{"compound": "Sb6TeSe5", "space_group": "P3m1", "method": "PBE+D3(BJ)", "density [g/cm3]": 6.316, "mean NN distance [Å]": 2.884, "lattice parameter a [Å]": 4.122, "c-axis length [Å]": 22.39, "d_avg (Sb site to first-shell neighbours) [Å]": 2.950}
{"compound": "tetragonal AlScBi2O6", "space_group": "P4/mmm", "method": "DFT (PBEsol)", "density [g/cm3]": 8.247, "mean NN distance [Å]": 2.060, "lattice parameter a [Å]": 3.915, "c-axis length [Å]": 7.696, "⟨dNN⟩ (Bi site, 12-fold coordination) [Å]": 2.753}
{"compound": "cubic GaMg3As", "space_group": "Pm-3m", "method": "DFT (PBEsol)", "density [g/cm3]": 2.941, "mean NN distance [Å]": 2.691, "lattice parameter a [Å]": 4.971, "⟨dNN⟩ (As site, 6-fold coordination) [Å]": 2.485}
{"compound": "cubic GaAl3P4", "space_group": "P-43m", "system": "uniaxial strain ε = -0.75% along [001]", "method": "DFT (PBEsol)", "density [g/cm3]": 2.803, "mean NN distance [Å]": 2.363, "d_min(Al–first shell) [Å]": 2.364, "maximum first-shell Al–neighbour separation r_max [Å]": 2.365, "⟨ε⊥⟩ [%]": 0.253}
{"compound": "Ba2CeWS6", "space_group": "P4/mmm", "method": "DFT (PBEsol)", "density [g/cm3]": 5.280, "mean NN distance [Å]": 2.650, "lattice parameter a [Å]": 4.992, "c-axis length [Å]": 9.984, "⟨dNN⟩ (W site, 6-fold coordination) [Å]": 2.450}
{"compound": "CdSn2CuO4", "space_group": "P4mm", "method": "rev-vdW-DF2", "density [g/cm3]": 6.064, "mean NN distance [Å]": 2.139, "lattice parameter a [Å]": 3.895, "c-axis length [Å]": 8.615, "⟨dNN⟩ (Cu site, 4-fold coordination) [Å]": 1.966}
{"compound": "HfTi3O8", "space_group": "I-42m", "method": "DFT (PBEsol)", "density [g/cm3]": 6.216, "mean NN distance [Å]": 1.897, "lattice parameter a [Å]": 4.834, "c-axis length [Å]": 10.29, "⟨dNN⟩ (Ti site, 4-fold coordination) [Å]": 1.893}
{"compound": "tetragonal GdOBr", "space_group": "P4/nmm", "experiment": "a = 3.895, c = 8.116 Å", "method": "DFT (PBEsol)", "density [g/cm3]": 6.868, "mean NN distance [Å]": 2.553, "lattice parameter a [Å]": 3.854, "c-axis length [Å]": 8.243, "⟨dNN⟩ (Gd site, 4-fold coordination) [Å]": 2.251}
{"compound": "Nb2Se5", "space_group": "Pbam", "method": "r2SCAN meta-GGA", "density [g/cm3]": 4.550, "mean NN distance [Å]": 2.423, "lattice parameter a [Å]": 6.327, "unit cell dimension b [Å]": 16.30, "c-axis length [Å]": 4.110, "d_avg (Se site to first-shell neighbours) [Å]": 2.453}
{"compound": "monoclinic VTaO5", "space_group": "C2/m", "method": "DFT (PBE)", "density [g/cm3]": 5.614, "mean NN distance [Å]": 1.819, "lattice parameter a [Å]": 7.615, "unit cell dimension b [Å]": 7.437, "c-axis length [Å]": 6.699, "angle between the a and c axes of the conventional cell [degrees]": 103.4}
{"compound": "tetragonal GeCO4", "space_group": "P4/nbm", "method": "DFT (PBE)", "density [g/cm3]": 5.175, "mean NN distance [Å]": 1.540, "lattice parameter a [Å]": 4.914, "c-axis length [Å]": 3.949, "⟨dNN⟩ (Ge site, 8-fold coordination) [Å]": 2.139}
{"compound": "tetragonal SnSrF4", "space_group": "P4/nmm", "experiment": "a = 4.175, c = 11.448 Å (tetragonal)", "method": "rev-vdW-DF2", "density [g/cm3]": 4.907, "mean NN distance [Å]": 2.280, "lattice parameter a [Å]": 4.314, "c-axis length [Å]": 10.27, "⟨dNN⟩ (Sr site, 4-fold coordination) [Å]": 2.483}